First-principles data

rhombohedral Pt3CoSe8 in #166; rVV10; DOS within ~0.4 eV of EF: 0.439 states/eV per atom